Simulation summary

| formula | theory | shortest bond from adsorbate Si to surface Ni [Å] | shortest bond from adsorbate Si to surface Si [Å] | Si-H bond length within the adsorbate [Å] |
|---|---|---|---|---|
| adsorbed SiH on Ni–Si-terminated NiSi(010) (lattice constants ordered b < a < c) | rev-vdW-DF2 | 2.30 | 2.40 | 1.50 |